DFT results

Calculations on the reaction MoO2Cl2* + Si* → MoO2Cl* + SiCl* on Si-terminated Mo3Si(110) precovered with 8.9 Si per nm² (1.35 nm² cell) with rev-vdW-DF2 (remark: this method missed its lab check on clean surfaces' barriers; an adsorbed state may be short-lived; the surface itself rearranges; the layer rearranges into a higher form than its reference, and a lower one may exist; a lower path, on which other bonds change too, may exist; further bonds break past the saddle) yield an activation barrier with respect to the separately adsorbed reactants of 0.77 eV.

Calculations on the reaction Ir(EtCp)(chd)* + O* → Ir(chd)* + cyclo[C(CH2CH3)(O)CHCHCHCH]* on Ir(211) precovered with 7.7 O per nm² (1.82 nm² cell, chd: 1,3-cyclohexadiene) with RPBE//rev-vdW-DF2 (remark: an adsorbate's ring lies on the surface, and has nearly left its metal; the path may rise further; only an estimate, as no saddle converged) yield an activation barrier with respect to the separately adsorbed reactants of 0.71 eV.

With optB88-vdW//rev-vdW-DF2, we obtain for the reaction cyclo[C(CH3)(O)CHCCHCH]* + O* → cyclo[C(CH3)(O)CHCCCH]* + OH* on Rh(100) (remark: the same calculation in rev-vdW-DF2 missed its lab check) an activation barrier with respect to the separately adsorbed reactants of 1.21 eV.

Calculations on Al(N(CH3)2)3* + RuCl2(CO)3* → Al(N(CH3)2)3Cl* + RuCl(CO)3* on the Al/Ru-terminated RuAl(110) surface with optB88-vdW//rev-vdW-DF2 (remark: the same calculation in rev-vdW-DF2 missed its lab check; the saddle is only one stage's, and another may be higher; a much lower path may exist; DFT didn't follow the whole path) yield an activation barrier with respect to the separately adsorbed reactants of 2.85 eV.

With RPBE//rev-vdW-DF2, we obtain for the surface reaction Si3H8* + F* ⟶ SiH3SiH2SiH2* + HF* over a ZrSi2(021) slab with Si termination, in the c < a < b axis setting (remark: an adsorbed state has a lower form, perhaps behind a barrier; a pose with a barely broken bond is lower; the path may rise further; a lower path, on which other bonds change too, may exist; only an estimate, as no saddle converged) an activation barrier with respect to the separately adsorbed reactants of 0.97 eV.

Calculations on the reaction Pt(MeCp)(CH3)3* + O* → Pt(cyclo[C(CH2)CHCHCHCH])(CH3)3* + OH* on Pt(111) with RPBE//rev-vdW-DF2 yield an activation barrier with respect to the separately adsorbed reactants of 0.78 eV.

Calculations on the reaction Mo(PhEt)2* + O* → Mo(cyclo[C(CHCH3)CHCHCHCHCH])(PhEt)* + OH* on Mo(321) precovered with 7.8 O per nm² (1.67 nm² cell, PhEt: ethylbenzene) with r2SCAN+rVV10//rev-vdW-DF2 (remark: the same calculation in rev-vdW-DF2 missed its lab check on clean surfaces' barriers; a pose with a barely broken bond is lower; an adsorbate's ring lies on the surface, and has nearly left its metal; an adsorbed state may be short-lived; the layer rearranges into a higher form than its reference, and a lower one may exist; the barrier may be far too high, as the path may not begin at the reactant's lowest pose; only an estimate, as no saddle converged) yield an activation barrier with respect to the separately adsorbed reactants of 2.08 eV.

With r2SCAN+rVV10//rev-vdW-DF2, we obtain for the reaction Ru(CH2CHCH2)2(cod)* + O* → Ru(CH2CHCH2)(cod)* + CH2CHCH2O* on Ru(0001) precovered with 7.5 O per nm² (1.59 nm² cell, cod: 1,5-cyclooctadiene) (remark: the same calculation in rev-vdW-DF2 missed its lab check on clean surfaces' barriers; the barrier may be too high, as the path starts above the reactants' lowest state; only an estimate, as no saddle converged) an activation barrier with respect to the separately adsorbed reactants of 1.82 eV.

With rev-vdW-DF2, we obtain for Al(CH3CH(CH2)CH3)2(ads) + ZrBr4(ads) → Al(CH3CH(CH2)CH3)2Br(ads) + ZrBr3(ads) on Al-terminated D0₂₃-ZrAl3(110) (remark: this method missed its lab check; further bonds break past the saddle) an activation barrier with respect to the separately adsorbed reactants of 0.75 eV.

With optB88-vdW//rev-vdW-DF2, we obtain for the reaction H2O* + Cl* → HCl* + OH* on Al-terminated Ni2Al3(10-11) (remark: the same calculation in rev-vdW-DF2 missed its lab check; a lower minimum lies just before the saddle) an activation barrier with respect to the separately adsorbed reactants of 0.73 eV.